Ti–vacancy pair in polar HfO2 (four-coordinated vacancy site, Δμ(O) = −3 eV) / VASP (PBEsol, Makov-Payne) (remark: Fermi level 2 eV below the conduction edge) / formation energy of the defect 2.50 eV